Simulation summary

1. WHfCSi [R3m], +2% uniaxial strain along [1-100], other dimensions held: MACE-MPA-0 (machine-learned potential) energy relative to the unstrained structure 4.584 meV per atom, uniaxial stress (+ tensile, − compressive) 5.089 GPa
2. CuMg [Pm-3m], +2.25% shear strain between [001] and [110]: EAM (force field) energy relative to the unstrained structure 1.186 meV per atom, shear stress component 0.981 GPa
3. Zn5Hg3S8 [Pm], +1% uniaxial strain along [010]: PET-OMAD-S (machine-learned potential) energy relative to the unstrained structure 0.433 meV per atom, uniaxial stress (+ tensile, − compressive) 0.644 GPa
4. h-boron nitride, -2.4% biaxial strain in the (0001) plane: r2SCAN+rVV10 energy relative to the unstrained structure 38.94 meV per atom, average in-plane stress (tensile positive) -30.67 GPa
5. GeBi2Te4 [R-3m], -3% biaxial strain in the (0001) plane: r2SCAN+rVV10 energy relative to the unstrained structure 14.90 meV per atom, average in-plane stress (tensile positive) -2.534 GPa
6. AlGaIn2O6 [Cm], -1.2% biaxial strain in the (100) plane: SevenNet-l3i5 (machine-learned potential) energy relative to the unstrained structure 1.923 meV per atom, average in-plane stress (tensile positive) -2.106 GPa
7. GdCo2Si2 [I4/mmm], +2.4% uniaxial strain along [001], other dimensions held: MACE-MPA-0 (machine-learned potential) energy relative to the unstrained structure 5.012 meV per atom, uniaxial stress (+ tensile, − compressive) 4.446 GPa
8. CoMnY2O6 [P-6m2], +1% biaxial strain in the (11-20) plane: SevenNet-l3i5 (machine-learned potential) (remark: not the ground state) energy relative to the unstrained structure -0.626 meV per atom, average in-plane stress (tensile positive) 1.163 GPa
9. AlIn3O6 [R3], +1% biaxial strain in the (11-20) plane: r2SCAN meta-GGA energy relative to the unstrained structure 1.796 meV per atom, average in-plane stress (tensile positive) 2.808 GPa
10. Cd5S4Te [R3m], +1.5% uniaxial strain along [0001], other dimensions held: Stillinger-Weber (force field) energy relative to the unstrained structure 2.007 meV per atom, uniaxial stress (+ tensile, − compressive) 1.611 GPa
11. WTaS4, 2D form, -0.75% uniaxial strain in its plane, at right angles to a shortest lattice vector: MACE-MPA-0 (machine-learned potential) energy relative to the unstrained structure 0.585 meV per atom, uniaxial membrane stress (negative in compression) -0.804 N/m
12. SiGe [P63mc], -1.5% biaxial strain in the (11-20) plane: Tersoff (force field) energy relative to the unstrained structure 5.629 meV per atom, average in-plane stress (tensile positive) -2.886 GPa
13. monoclinic HfO2 [P21/c], -3% uniaxial strain along [001], other dimensions held: PET-MAD-S 1.6 (machine-learned potential) energy relative to the unstrained structure 8.926 meV per atom, uniaxial stress (+ tensile, − compressive) -7.521 GPa
14. Zn2SSe [P3m1], +4.5% uniaxial strain along [11-20], other dimensions held: MACE-MPA-0 (machine-learned potential) energy relative to the unstrained structure 13.12 meV per atom, uniaxial stress (+ tensile, − compressive) 4.065 GPa
15. AlGaNP [P3m1], +3% uniaxial strain along [0001]: DFT (PBE) energy relative to the unstrained structure 9.239 meV per atom, uniaxial stress (+ tensile, − compressive) 6.241 GPa
16. Y2GeSiO7 [Cm], +2% uniaxial strain along [001]: DFT (PBEsol) energy relative to the unstrained structure 1.747 meV per atom, uniaxial stress (+ tensile, − compressive) 2.256 GPa
17. WTa2C3 [C2/m], -2.4% uniaxial strain along [010]: DFT (PBEsol) (remark: doubtful) energy relative to the unstrained structure 8.964 meV per atom
18. 21R-SiC [R3m], -3% uniaxial strain along [1-100], other dimensions held: MACE-MPA-0 (machine-learned potential) energy relative to the unstrained structure 13.69 meV per atom, uniaxial stress (+ tensile, − compressive) -14.13 GPa
19. NbTaO5 [Pmn21], +1.6% biaxial strain in the (001) plane: PET-MAD-S 1.6 (machine-learned potential) energy relative to the unstrained structure 5.144 meV per atom, average in-plane stress (tensile positive) 3.522 GPa
20. Cd2Hg3Se2Te3 [Imm2], +1.5% biaxial strain in the (001) plane: PET-OMat-S (machine-learned potential) energy relative to the unstrained structure 1.689 meV per atom, average in-plane stress (tensile positive) 0.515 GPa
21. TiZrSiGe [Pm], +1.6% uniaxial strain along [010]: SevenNet-l3i5 (machine-learned potential) energy relative to the unstrained structure 1.498 meV per atom, uniaxial stress (+ tensile, − compressive) 1.737 GPa
22. CuPt-type GaInAs2, +2.4% biaxial strain in the (0001) plane: DFT-LDA energy relative to the unstrained structure 11.60 meV per atom, average in-plane stress (tensile positive) 2.977 GPa
23. V2CrInO8 [C2/m], -3% biaxial strain in the (001) plane, other dimensions held: PET-OMat-S (machine-learned potential) energy relative to the unstrained structure 17.00 meV per atom, average in-plane stress (tensile positive) -7.117 GPa
24. Fe5Mn [P-3m1], -1.5% biaxial strain in the (0001) plane: MEAM (force field) energy relative to the unstrained structure 5.858 meV per atom, average in-plane stress (tensile positive) -5.428 GPa